Simulation summary

crystal  space group  case  theory  result
Ag-Al compound Ag$_{2}$Al  C2/c, No. 15  (100) face, t$_{film}$ = 14.2 Å  DFT-LDA  work function φ 4.59 eV
AgCu$_{2}$MnSe$_{4}$ (silver copper manganese selenide)  I-42m, No. 121  substitutional S impurity at the Se site (S$_\text{Se}$), with 25% sulfur  optB88-vdW  average DOS within approximately ±0.4 eV of the Fermi level 0.474 states/eV per atom; spin polarisation near the Fermi level 51.40 %; total spin moment per cell 2.007 μ_B; largest single-site spin moment (m$_{max}$) 2.411 μ_B